Calculated properties

cubic indium(III) phosphide [F-43m], complex formed by an In monovacancy and Si on the In site / r²SCAN (remark: Si_In–v_In can rearrange into a lower defect; v_In can rearrange into a lower defect) / association energy (Si_In• + V_In′ ⇌ (Si_In-V_In)×, energy released on pairing) 0.53 eV / association energy (Si_In• + V_In′′ ⇌ (Si_In-V_In)′, energy released on pairing) 0.71 eV / association energy (Si_In• + V_In′′′ ⇌ (Si_In-V_In)′′, energy released on pairing) 0.91 eV